First-principles data

Within r2SCAN+rVV10, the short-circuited Ir/o-Hf$_{0.5}$Zr$_{0.5}$O$_2$/Ir heterostructure (polar Pca2_1 phase, all layers (111)-oriented) (6 cation planes thick, ordered alloy, fcc Ir strained to fit the film, abrupt single-domain model, polarization counted from cubic fluorite, with 1/2 N added for each outermost cation at its top interface, polarized toward the top interface, at the interface that the polarization points toward) (remark: not checked against measurements) is found to have a number of contacts from film N to electrode Ir, normalized by interface area of 13.3 per nm², a length of the shortest contact between nitrogen in the film and iridium in the electrode of 1.92 Å, an average N–Ir contact length (N in the film, Ir in the electrode) of 2.04 Å, a number of contacts from film O to electrode Ir, normalized by interface area of 6.6 per nm², a length of the shortest contact between oxygen in the film and iridium in the electrode of 2.15 Å and an average O–Ir contact length (O in the film, Ir in the electrode) of 2.18 Å.